First-principles data

Crystal	Space group	Case	Method	Result	measured
ordered In0.5GaAl0.5O3	Cm	+2% biaxial strain parallel to (010)	GGA-PBE	lattice parameter a 12.99 Å; unit-cell edge length b 3.105 Å; c lattice constant 6.081 Å; calculated density 5.235 g/cc; average nearest-neighbor distance 1.886 Å; shortest bond length from Al to its first coordination sphere 1.786 Å	-
In6SbBi5	Pmm2	+2% biaxial strain parallel to (001)	GGA-PBE	lattice parameter a 5.077 Å; unit-cell edge length b 15.23 Å; c lattice constant 4.864 Å; calculated density 8.195 g/cc; average nearest-neighbor distance 3.146 Å; shortest bond length from In to its first coordination sphere 3.090 Å	-
SnPS3	P2_1/c	+1.5% biaxial strain parallel to (001)	GGA-PBE	lattice parameter a 6.725 Å; unit-cell edge length b 7.820 Å; c lattice constant 11.37 Å; calculated density 3.317 g/cc; average nearest-neighbor distance 2.186 Å; shortest bond length from S to its first coordination sphere 2.031 Å	unstrained SnPS3 (Pc): density = 3.54 g/cm³ (298 K)
ordered InSe0.75S0.25	P3m1	-	PBE+D3(BJ)	lattice parameter a 3.983 Å; c lattice constant 16.56 Å; calculated density 5.317 g/cc; average nearest-neighbor distance 2.623 Å; shortest bond length from Se to its first coordination sphere 2.644 Å; distance from selenium to the furthest atom in its first coordination sphere 2.647 Å	-
ZrTiSi2	Pmc21	+2.4% biaxial strain in the (001) plane	GGA-PBEsol	lattice parameter a 3.789 Å; unit-cell edge length b 5.262 Å; c lattice constant 6.609 Å; calculated density 4.921 g/cc; average nearest-neighbor distance 2.562 Å; shortest bond length from Si to its first coordination sphere 2.461 Å	-
KMnZn3F9	P-6c2	-	PBE+U	lattice parameter a 7.167 Å; c lattice constant 11.68 Å	-
La4O3S3	P2/m	-	GGA-PBEsol	lattice parameter a 6.711 Å; unit-cell edge length b 3.891 Å; c lattice constant 8.162 Å; calculated density 5.503 g/cc; average nearest-neighbor distance 2.545 Å; β (conventional cell) 97.80 degrees	-
Sc3Si2N3O4	I-4m2	at 10 GPa	r²SCAN	lattice parameter a 3.456 Å; c lattice constant 18.34 Å; calculated density 4.503 g/cc; average nearest-neighbor distance 1.893 Å; shortest bond length from Sc to its first coordination sphere 2.022 Å; distance from scandium to the furthest atom in its first coordination sphere 2.664 Å	-